Calculated properties

| compound | symmetry | case | theory | result | expt. |
|---|---|---|---|---|---|
| zincblende AlP | F-43m, #216 | +0.8% biaxial strain in the (001) plane | PBE+D3(BJ) | wavenumber of the lowest-lying optical phonon at the Brillouin zone centre (negative if imaginary) 441.3 cm⁻¹ | - |
| Co1 Rh1 Ru1 Ta1 | Pmmm, #47 | +3% uniaxial strain along [010] | PET-OMat-S (machine-learned potential) | wavenumber of the lowest-lying optical phonon at the Brillouin zone centre (negative if imaginary) 116.0 cm⁻¹ | - |
| Ge1 O4 Te1 | Cmmm, #65 | - | SevenNet-l3i5 (machine-learned potential) | wavenumber of the lowest-lying optical phonon at the Brillouin zone centre (negative if imaginary) 48.24 cm⁻¹ | - |
| Ge3 Si5 | Amm2, #38 | -0.8% uniaxial strain along [010] | GFN1-xTB (tight binding) | wavenumber of the lowest-lying optical phonon at the Brillouin zone centre (negative if imaginary) 64.70 cm⁻¹ | - |
| O7 Sc1 Si2 Y1 | C2, #5 | on the lattice of ScInSi2O7 | GGA-PBE | wavenumber of the lowest-lying optical phonon at the Brillouin zone centre (negative if imaginary) 119.8 cm⁻¹ | - |
| O2 Zr1 | P4_2/nmc, #137 | +1.5% biaxial strain in the (110) plane | GGA-PBE | wavenumber of the lowest-lying optical phonon at the Brillouin zone centre (negative if imaginary) 45.20 cm⁻¹; mean electronic dielectric constant ε_∞ 5.453; long-wavelength index of refraction (isotropic average) 2.335 | O2 Zr1 (tetragonal, P42/nmc): refractive index 2.05 (film, visible region, approximate); unstrained O2 Zr1 (tetragonal, P42/nmc): electronic permittivity 4.9 (average over directions) |
| Ba2 Hf1 O6 Zr1 | P4/mmm, #123 | - | GGA-PBEsol | wavenumber of the lowest-lying optical phonon at the Brillouin zone centre (negative if imaginary) 80.19 cm⁻¹; mean electronic dielectric constant ε_∞ 4.828; long-wavelength index of refraction (isotropic average) 2.197; Δn (n_e − n_o) -0.001 | - |
| Co1 Pd1 | P-6m2, #187 | -1.5% uniaxial strain along [0001] | GGA-PBEsol | wavenumber of the lowest-lying optical phonon at the Brillouin zone centre (negative if imaginary) 148.9 cm⁻¹ | - |